When NaLi2CuTiSe4 in P-42m is calculated with HSE06, the theoretical band gap is 2.58 eV. When a two-dimensional crystal of TiVPbS6 (same cell size and shape as TiVSnS6) is calculated with r2SCAN+rVV10, the density of electronic states g(E) within roughly 0.2 eV on either side of the Fermi level is 0.391 states/eV per atom. We ran PBE on ordered Sn0.125Si0.875 in P-43m and found that its V/N is 22.1 Å^3/atom. We ran r2SCAN on Si2C3 in R3m (under an applied pressure of 12 GPa) and found that its density of electronic states g(E) within roughly 0.2 eV on either side of the Fermi level is 0.047 states/eV per atom. When TiCo2Ni in P4/mmm (biaxially strained by +1.6% in the (100) plane) is calculated with PBEsol, the c is 3.595 Å, the crystal density is 8.249 g cm⁻³, the avg. NN distance rNN is 2.504 Å, the shortest center-to-vertex distance in the Co coordination polyhedron is 2.504 Å, the d_max from Co to its first coordination shell is 2.546 Å and the (100) out-of-plane strain is -1.786 %. We ran PBE on FePtPd in P3m1 (same cell size and shape as FePtNi) and found that its density of electronic states g(E) within roughly 0.2 eV on either side of the Fermi level is 0.745 states/eV per atom, its Fermi-surface average of vF is 4.762 10⁵ m/s, its spin polarization P close to the Fermi level is -45.19 %, its largest atomic spin magnetic moment is 2.902 μB, its direction-averaged Drude plasma frequency is 6.952 eV and its basal-plane Drude plasma energy ħω_p is 7.598 eV. When ordered In0.5Ga0.5S in P-6m2 is calculated with PBE+D3, the CBM effective mass is 0.16 m₀. We ran GFN1-xTB (tight binding) on GeSi4C5 in I-4m2 and found that its elastic modulus C33 is 319.6 GPa and its elastic modulus C44 is 167.4 GPa. We ran LDA on anatase-type stannic oxide in I4_1/amd (+2% uniaxial strain parallel to [001]) and found that its total (electronic + ionic) dielectric constant is 9.3. When unstrained SnO2 (cassiterite, P42/mnm) is measured, the static permittivity is 14 (natural mineral, dielectric-liquid separation method). When niobium disilicide in I4/mmm (same cell size and shape as WSi2) is calculated with PET-MAD-S 1.6 (machine-learned potential) (remark: without LO-TO splitting), the highest-frequency Γ mode without LO–TO splitting is 406 1/cm. When Ga3AlP3Sb in Amm2 is calculated with GFN1-xTB (tight binding), the incompressibility is 67 GPa. When ordered Si0.5Ge0.5 in P3m1 is calculated with PBE, the Voigt–Reuss–Hill shear modulus is 55.17 GPa, the E_VRH is 132.8 GPa, the elastic modulus C11 is 155.6 GPa, the elastic modulus C12 is 38.89 GPa and the elastic modulus C13 is 30.00 GPa.